In2Ga4O9 in P-3c1, trigonal; r2SCAN; volume per atom 10.7 Å^3/atom
CsDyMgSe3 in Cmcm, orthorhombic, (150) facet; r²SCAN+rVV10; surface energy per unit area 0.46 J m⁻²
BaNb2MoO6 in Cmcm, orthorhombic, start: HSE06; G0W0@HSE06 (with r²SCAN's spin-orbit coupling added); smallest direct quasiparticle gap from G0W0 on top of HSE06, including SOC 2.19 eV; difference between the lowest direct and fundamental band gaps (E_dir − Eg) from G₀W₀ on top of HSE06, including SOC 0.00 eV
ZrTa2C3 in C2/m, monoclinic, H_i defect; r2SCAN; H–host binding energy for a single guest atom -1.65 eV; ΔV_rel(H_i) 3.4 Å^3; net spin moment change of the simulation cell after inserting one hydrogen atom 0.00 Bohr magnetons
Mn9Cu2Al5 in P4/mmm; r2SCAN; enthalpy of formation -0.18 eV atom⁻¹
Lu4InTe3 in P2/c; PBEsol; calculated density 9.25 g/cm3; energy relative to the most stable decomposition products 33 meV/atom; density of states at the Fermi energy 0.32 per eV per atom
LaYPd5Si2 in P4/mmm, tetragonal, (001) facet; r2SCAN; surface energy per unit area 1.47 J m⁻²
Li2V4O11 in C2/m, monoclinic, (110) facet; r²SCAN+U+rVV10; surface energy per unit area 0.35 J m⁻²
RbCaReO5 in Cmcm, orthorhombic; r2SCAN; compression modulus 24 GPa
ZnNiB2O5 in P-1, triclinic; PBEsol; volume per atom 9.4 Å^3/atom
V2W2O11 in P-1; r²SCAN+D4; volume per atom 13.5 Å^3/atom
Zn3W3O8 in R-3m, rhombohedral; r2SCAN; enthalpy of formation -1.77 eV atom⁻¹
ZnRe2O8 in P-3m1; r2SCAN; net magnetization 0.00 μ_B/atom
Ba40RuBi16O15 in I4mm, (101) surface; r²SCAN+rVV10; surface energy per unit area 0.59 J m⁻²
Cu2ZnSiTeSe3 in Cm, monoclinic, Pd_Cu defect; r²SCAN, against HSE06's band edges; acceptor ionization energy 0.94 eV; min(ET − EV, EC − ET) for the deepest defect level 0.40 eV; defect luminescence band maximum 0.58 eV; classical barrier for nonradiative carrier capture 0.23 eV
BaZr2RuGe in P4/nmm, tetragonal; PBEsol; compression modulus 26 GPa
FeCo4Pt4 in C2/m, monoclinic; r2SCAN; net magnetization 1.36 μ_B/atom
BaBi2O6 in P-31m, trigonal; r²SCAN+rVV10; net magnetization 0.00 μ_B/atom
cadmium hydroxyfluoride (Cd(OH)F) in P6_3mc, hexagonal; r²SCAN+rVV10; calculated density 5.37 g/cm3; energy relative to the most stable decomposition products 54 meV/atom; cohesive energy 3.50 eV atom⁻¹
pyrochlore lanthanum stannate, V_O defect; r²SCAN, against HSE06's band edges; oxygen vacancy donor level below the conduction band minimum 1.60 eV; min(ET − EV, EC − ET) for the deepest defect level 1.60 eV
Ru3IrGaGe3 in R3, rhombohedral; r2SCAN; compression modulus 192 GPa
TiSn2O4 in P4_2/mbc, tetragonal; PBEsol; enthalpy of formation -2.09 eV atom⁻¹
EuAg2NiC16N12 in Pm, monoclinic; r²SCAN+rVV10; enthalpy of formation 0.35 eV atom⁻¹
aluminum arsenate (AlAsO4) in P2/c, monoclinic, Zr_Al defect; r²SCAN+rVV10, against HSE06's band edges; donor energy level below the bottom of the conduction band 0.96 eV; min(ET − EV, EC − ET) for the deepest defect level 0.96 eV
Cs8(SH)4(SeH)3F in Pm; HSE06; theoretical minimum direct band gap 4.23 eV; theoretical Eg (with SOC) 4.18 eV
LiNi16Ge15 in Pm; r2SCAN; net magnetization 0.00 μ_B/atom
Y7SnN7 in P4/mmm, tetragonal; r2SCAN; calculated density 5.97 g/cm3; energy relative to the most stable decomposition products 75 meV/atom; cohesive energy 6.13 eV atom⁻¹; density of states at the Fermi energy 0.07 per eV per atom
Ti9Ta3Sn6C8 in Pm, monoclinic; r2SCAN; enthalpy of formation -0.75 eV atom⁻¹
thorium disulfide (ThS2) in P-3m1, trigonal; r²SCAN+rVV10; theoretical minimum direct band gap 3.19 eV
RhSn4 in I4_1/acd, tetragonal, (110) facet; r2SCAN; work function Φ 4.36 eV
Zn3AsTe2 in P6_3mc, hexagonal; r²SCAN+rVV10; compression modulus 54 GPa
Cs2Nb3Se6 in P6_3/mcm, hexagonal; r2SCAN; enthalpy of formation -1.19 eV atom⁻¹